Computed values

[MACE-MPA-0 (machine-learned potential)] monoclinic LaMg₂NbO₆ [C2/m] (remark: without LO-TO splitting): highest phonon wavenumber at q = 0 (without LO–TO splitting) = 743 1/cm
[ωB97X] trigonal C₄HfSi₂Zr [P3m1], +3% equibiaxial strain in (0001): calculated smallest direct gap = 6.302 eV, median of the optical transition energies = 10.41 eV
[HSE06] trigonal BiCl₆MnRb [P312]: calculated VBM–CBM gap = 4.61 eV
[PET-OMAD-S+D3(BJ) (machine-learned potential)] In2AlTeSe2 [Cm], -1% biaxial strain in the (001) plane: E_strained − E_unstrained = 1.557 meV/atom, average in-plane stress (tensile positive) = -0.891 GPa